With r2SCAN meta-GGA, we obtain for YRh₂P₂ (P4/nmm, #129) (+2% uniaxial strain along [001], other dimensions held) a mean distance to the nearest neighbour of 2.518 Å, a shortest distance from P to its first shell of neighbours of 2.328 Å and a longest distance from P to its first shell of neighbours of 2.455 Å.
Calculations on ordered Fe₂Si₁.₅Ge₁.₅ (C222, #21) (+1.5% uniaxial strain along [001]) with HSE06 hybrid DFT yield a theoretical band gap of 0.79 eV.
Calculations on pyrite PtN₂ (+1.5% uniaxial strain along [001]) with mTASK yield an electron effective mass of 0.47 m_e.
Calculations on Pt₂AgIn₄ (R3̄m, #166) (on the lattice of Ni2AgIn4) with DFT (PBEsol) yield a bulk modulus of 156 GPa.
Calculations on Ge2SeTe (Cm) with TASK yield a theoretical smallest direct gap of 1.304 eV.
With DFT (PBEsol), we obtain for Fe₆InSb (P4/mmm, #123) (+1.2% biaxial strain in the (001) plane) an energy relative to the unstrained cell of 1.602 meV/atom and a mean in-plane stress, positive in tension of 1.584 GPa.
Calculations on Ag₃Cd₂AsO₆ (C2/m, #12) with r2SCAN+D3(BJ) yield a volume of 13.9 Å³/atom.
With TASK, we obtain for ordered AlAs₀.₂₅Sb₀.₇₅ (R3m, #160) a theoretical band gap of 1.61 eV.
With r2SCAN meta-GGA, we obtain for Ti₂W₂Co₂NiPt (Cmmm, #65) a formation energy of -0.14 eV/atom.
With r2SCAN meta-GGA, we obtain for Sn6AlGa2N3 (C2/m) a volume of 18.9 Å³/atom.
With HSE06 hybrid DFT, we obtain for 2H-GaAs (+5.4% shear strain between [0001] and [1-100]) a theoretical smallest direct gap of 1.204 eV, a median energy of the optical transitions of 4.723 eV, an energy relative to the unstrained cell of 8.103 meV/atom and a shear stress of 2.095 GPa. In the lab, unstrained GaAs (cubic, F-43m) shows a band gap of 1.42 eV (direct).
With DFT (PBEsol), we obtain for SiO₂ (P2₁, #4) a lattice constant b of 8.337 Å, a lattice constant c of 5.088 Å, a density of 2.157 g/cm³, a mean distance to the nearest neighbour of 1.615 Å and a β of the conventional cell of 119.4 °. As measured, SiO2 (amorphous, fused quartz glass) has a density of 2.2 g/cm³ (293 K).
With DFT (PBEsol), we obtain for MnNi2Al4 (R-3m) a density of states within about 0.2 eV of the Fermi level of 0.643 states/eV per atom, a spin polarisation near the Fermi level of -65.28 %, a largest spin moment on one atom of 1.897 μB and an orbital moment of the most magnetic element of 0.029 μB.
Calculations on La₂Te₂S (R3̄m, #166) (-1.5% biaxial strain in the (0001) plane) with r2SCAN+D3(BJ) yield a volume of 34.8 Å³/atom.
Calculations on Ba₂Li₂STeF₂ (P4mm, #99) with HSE06 hybrid DFT yield a theoretical smallest direct gap of 3.537 eV and a median energy of the optical transitions of 7.049 eV.
Calculations on Pd₂PtAuZn (Cmcm, #63) with PET-OMat-S (machine-learned potential) yield a bulk modulus of 160 GPa.
Calculations on Cd3Zn3S2Se4 (Cm) with r2SCAN meta-GGA yield a hole mass (harmonic mean over directions) of 0.357 m_e.
With r2SCAN meta-GGA, we obtain for Ni₃C (P6₃22, #182) (+2.25% biaxial strain in the (10-10) plane, other dimensions held) a density of states within about 0.2 eV of the Fermi level of 0.632 states/eV per atom and a mean in-plane stress, positive in tension of 9.928 GPa.
Calculations on ReMn₂Ga (Fm3̄m, #225) with vdW-DF-cx yield a volume of 12.3 Å³/atom.
Calculations on Zr₂AuIn₃ (R3̄m, #166) with PET-OMat-S (machine-learned potential) yield a volume of 21.5 Å³/atom.
Calculations on IrCo (I4₁/amd, #141) with OFR2 yield a magnetic moment of 0.48 μB/atom.
Calculations on GaSbSe₃ (Cc, #9) with DFT (PBEsol) yield a mean distance from the Ga site to its 6 nearest neighbours of 2.867 Å.
Calculations on CsCaP (P4/nmm) with r2SCAN meta-GGA yield a formation energy of -0.98 eV/atom.
Calculations on Ir₃Rh₃Al₂ (Pmmm, #47) with r2SCAN meta-GGA yield a volume of 13.9 Å³/atom.